Task: estimate the HSE06+D3 result for α-CF4 (C2/c) (at 4 GPa).
Answer: computed bandgap 12.58 eV

Q: What does r2SCAN give for Ag$_{2}$YAsO$_{4}$ (P2/m) (lattice parameters set to Na$_{2}$YAsO$_{4}$ values)?
A: The ⟨d$_{NN}$⟩ is 2.236 Å and the average Ag-site bond length (6 nearest neighbors) is 2.507 Å.

Task: estimate the PBEsol result for manganese carbonate (P2/c) (parallel spins).
Answer: net magnetization 1.00 μB/atom

Task: estimate the OFR2 result for Nb$_{2}$CSe$_{2}$ (R$\bar{3}$m) (biaxially strained by +2% in the (0001) plane, cell otherwise fixed) (remark: doubtful: the average over energy may be far from the value at the Fermi level itself, and can even change the other way).
Answer: average DOS within approximately ±0.2 eV of the Fermi level 0.256 states/eV per atom

Task: estimate the PBEsol result for Al$_{2}$B$_{5}$N$_{4}$As$_{3}$ (Imm2) (lattice parameters set to Al$_{2}$B$_{5}$N$_{4}$P$_{3}$ values).
Answer: average DOS within approximately ±0.4 eV of the Fermi level 0.202 states/eV per atom

Experiment gives unstrained Ti2AlC (MAX phase, P63/mmc) a band gap of 0 eV (a metal, no gap).
Task: estimate the PBEsol result for H-phase Ti$_{2}$AlC (uniaxial strain ∥ [1$\bar{1}$00]: -3%).
Answer: computed bandgap 0.00 eV

Q: What does HSE06 give for Ag$_{2}$CdSnTeS$_{2}$Se (Cm)?
A: The V/N is 27.7 Å³/atom.

Task: estimate the DD-RSH-CAM result for PbLa$_{2}$O$_{4}$ (Fd$\bar{3}$m).
Answer: computed smallest direct gap 4.782 eV